{"formula": "sodium antimonite (NaSbO2)", "sg": "C2/c, #15", "xc": "the study of doping limits (r2SCAN, against HSE06's band edges)", "Fermi-level limit for hole doping, measured upward from the top of the valence band [eV]": 0.87, "EC − EF at the n-type doping limit [eV]": 0.18, "lower of the two doping limits, each measured into the gap from its band edge [eV]": 0.18}
{"formula": "Mg3ZnInGa7Te16", "sg": "P-4, #81", "xc": "the study of doping limits (r2SCAN, against HSE06's band edges)", "Fermi-level limit for hole doping, measured upward from the top of the valence band [eV]": 0.83, "EC − EF at the n-type doping limit [eV]": 0.51, "lower of the two doping limits, each measured into the gap from its band edge [eV]": 0.51}
{"formula": "Sr3BSbN2", "sg": "Pm-3m, #221", "xc": "the study of doping limits (r2SCAN+rVV10, against HSE06's band edges)", "Fermi-level limit for hole doping, measured upward from the top of the valence band [eV]": 0.21, "EC − EF at the n-type doping limit [eV]": -0.29}
{"formula": "InAlI4", "sg": "P21/m, #11", "xc": "the study of doping limits (r2SCAN+rVV10, against HSE06's band edges)", "Fermi-level limit for hole doping, measured upward from the top of the valence band [eV]": 0.62}
{"formula": "La11Ni8Sb11", "sg": "C2, #5", "xc": "the study of doping limits (r2SCAN+rVV10, against HSE06's band edges)", "Fermi-level limit for hole doping, measured upward from the top of the valence band [eV]": -0.59, "EC − EF at the n-type doping limit [eV]": -0.80}
{"formula": "Sn2GeO6", "sg": "Pbcn, #60", "xc": "the study of doping limits (r2SCAN, against HSE06's band edges)", "Fermi-level limit for hole doping, measured upward from the top of the valence band [eV]": 1.25, "EC − EF at the n-type doping limit [eV]": -1.98}
{"formula": "Ca2PbSnTe4", "sg": "R-3m, #166", "xc": "the study of doping limits (r2SCAN+rVV10, against HSE06's band edges)", "Fermi-level limit for hole doping, measured upward from the top of the valence band [eV]": -0.48, "EC − EF at the n-type doping limit [eV]": 1.11}
{"formula": "Rb2TaNbO6", "sg": "P4mm, #99", "xc": "the study of doping limits (r2SCAN, against HSE06's band edges)", "Fermi-level limit for hole doping, measured upward from the top of the valence band [eV]": 1.23}
{"formula": "Cu2SiTe3", "sg": "Cc", "xc": "the study of doping limits (r2SCAN, against HSE06's band edges)", "Fermi-level limit for hole doping, measured upward from the top of the valence band [eV]": -0.70, "EC − EF at the n-type doping limit [eV]": 0.51}
{"formula": "tellurium trioxide (TeO3)", "sg": "Pnma, #62", "xc": "the study of doping limits (r2SCAN, against HSE06's band edges)", "Fermi-level limit for hole doping, measured upward from the top of the valence band [eV]": 1.17, "EC − EF at the n-type doping limit [eV]": -2.02}
{"formula": "Li2ZnSiTe2Se2", "sg": "Pc, #7", "xc": "the study of doping limits (r2SCAN+rVV10, against HSE06's band edges)", "Fermi-level limit for hole doping, measured upward from the top of the valence band [eV]": 0.62, "EC − EF at the n-type doping limit [eV]": 1.20, "lower of the two doping limits, each measured into the gap from its band edge [eV]": 0.62}
{"formula": "Cd2ZnTeSe2", "sg": "P3m1", "xc": "the study of doping limits (r2SCAN, against HSE06's band edges)", "Fermi-level limit for hole doping, measured upward from the top of the valence band [eV]": -0.52, "EC − EF at the n-type doping limit [eV]": -0.49}
{"formula": "CaMgAl2Sn2N6", "sg": "Cm", "xc": "the study of doping limits (r2SCAN, against HSE06's band edges)", "Fermi-level limit for hole doping, measured upward from the top of the valence band [eV]": 1.30, "EC − EF at the n-type doping limit [eV]": 0.33, "lower of the two doping limits, each measured into the gap from its band edge [eV]": 0.33}
{"formula": "RbCuSe", "sg": "P63/mmc, #194", "xc": "the study of doping limits (r2SCAN, against HSE06's band edges)", "Fermi-level limit for hole doping, measured upward from the top of the valence band [eV]": -1.26, "EC − EF at the n-type doping limit [eV]": 0.78}
{"formula": "Ag2Au4In3Ga3O12", "sg": "C2/m, #12", "xc": "the study of doping limits (r2SCAN, against HSE06's band edges)", "Fermi-level limit for hole doping, measured upward from the top of the valence band [eV]": -0.86}
{"formula": "TiGe2Si9N16", "sg": "Pm, #6", "xc": "the study of doping limits (r2SCAN, against HSE06's band edges)", "Fermi-level limit for hole doping, measured upward from the top of the valence band [eV]": 0.02, "EC − EF at the n-type doping limit [eV]": -0.40}
{"formula": "dysprosium fluorosulfide (DySF)", "sg": "P4/nmm, #129", "xc": "the study of doping limits (r2SCAN+rVV10, against HSE06's band edges)", "Fermi-level limit for hole doping, measured upward from the top of the valence band [eV]": -0.12, "EC − EF at the n-type doping limit [eV]": -1.41, "larger of the n-type and p-type doping limits [eV]": -0.12}
{"formula": "Mg3Si2Te6", "sg": "P-31c, #163", "xc": "the study of doping limits (r2SCAN, against HSE06's band edges)", "Fermi-level limit for hole doping, measured upward from the top of the valence band [eV]": 0.45, "EC − EF at the n-type doping limit [eV]": 0.78, "lower of the two doping limits, each measured into the gap from its band edge [eV]": 0.45}
{"formula": "magnesium silicon phosphide (MgSiP2)", "sg": "Pna21, #33", "xc": "the study of doping limits (r2SCAN, against HSE06's band edges)", "Fermi-level limit for hole doping, measured upward from the top of the valence band [eV]": 0.36, "EC − EF at the n-type doping limit [eV]": 0.14, "larger of the n-type and p-type doping limits [eV]": 0.36}
{"formula": "CdZn3S4", "sg": "I-42m, #121", "xc": "the study of doping limits (r2SCAN, against HSE06's band edges)", "Fermi-level limit for hole doping, measured upward from the top of the valence band [eV]": -0.21, "EC − EF at the n-type doping limit [eV]": -0.09}
{"formula": "GaAlTeO6", "sg": "P42nm, #102", "xc": "the study of doping limits (r2SCAN, against HSE06's band edges)", "Fermi-level limit for hole doping, measured upward from the top of the valence band [eV]": 1.02, "EC − EF at the n-type doping limit [eV]": -0.08}
{"formula": "BaCuScSe3", "sg": "Cmcm", "xc": "the study of doping limits (r2SCAN, against HSE06's band edges)", "Fermi-level limit for hole doping, measured upward from the top of the valence band [eV]": -0.63, "EC − EF at the n-type doping limit [eV]": 0.40}
{"formula": "Ge7Si", "sg": "R3m, #160", "xc": "the study of doping limits (r2SCAN, against HSE06's band edges)", "Fermi-level limit for hole doping, measured upward from the top of the valence band [eV]": -1.63, "EC − EF at the n-type doping limit [eV]": -0.43}
{"formula": "SnSi4", "sg": "I41/a, #88", "xc": "the study of doping limits (r2SCAN+rVV10, against HSE06's band edges)", "Fermi-level limit for hole doping, measured upward from the top of the valence band [eV]": -1.17, "EC − EF at the n-type doping limit [eV]": -0.96}
{"formula": "RbMgAlP2", "sg": "P2/c, #13", "xc": "the study of doping limits (r2SCAN, against HSE06's band edges)", "Fermi-level limit for hole doping, measured upward from the top of the valence band [eV]": 0.68, "EC − EF at the n-type doping limit [eV]": 0.25, "lower of the two doping limits, each measured into the gap from its band edge [eV]": 0.25}
{"formula": "LuAlSeS2", "sg": "R3m, #160", "xc": "the study of doping limits (r2SCAN+rVV10, against HSE06's band edges)", "Fermi-level limit for hole doping, measured upward from the top of the valence band [eV]": 0.68, "EC − EF at the n-type doping limit [eV]": 0.21, "larger of the n-type and p-type doping limits [eV]": 0.68}
{"formula": "K2SbH", "sg": "I4mm, #107", "xc": "the study of doping limits (r2SCAN+rVV10, against HSE06's band edges)", "Fermi-level limit for hole doping, measured upward from the top of the valence band [eV]": 0.80, "EC − EF at the n-type doping limit [eV]": 0.29, "lower of the two doping limits, each measured into the gap from its band edge [eV]": 0.29}
{"formula": "LaGeSe3", "sg": "P21/c", "xc": "the study of doping limits (r2SCAN+rVV10, against HSE06's band edges)", "Fermi-level limit for hole doping, measured upward from the top of the valence band [eV]": 0.15}
{"formula": "Rb3Ga10Sb7", "sg": "I41md, #109", "xc": "the study of doping limits (r2SCAN+rVV10, against HSE06's band edges)", "Fermi-level limit for hole doping, measured upward from the top of the valence band [eV]": -0.11}
{"formula": "CsMg4Sb3", "sg": "P4/mmm", "xc": "the study of doping limits (r2SCAN+rVV10, against HSE06's band edges)", "Fermi-level limit for hole doping, measured upward from the top of the valence band [eV]": -0.14, "EC − EF at the n-type doping limit [eV]": -0.38}
{"formula": "Sr2Cu3TaO6", "sg": "P63/mcm, #193", "xc": "the study of doping limits (r2SCAN, against HSE06's band edges)", "Fermi-level limit for hole doping, measured upward from the top of the valence band [eV]": 0.00, "EC − EF at the n-type doping limit [eV]": 1.33}
{"formula": "NaAgMgZnGa2S6", "sg": "C2, #5", "xc": "the study of doping limits (r2SCAN, against HSE06's band edges)", "Fermi-level limit for hole doping, measured upward from the top of the valence band [eV]": 1.20, "EC − EF at the n-type doping limit [eV]": 0.98, "lower of the two doping limits, each measured into the gap from its band edge [eV]": 0.98}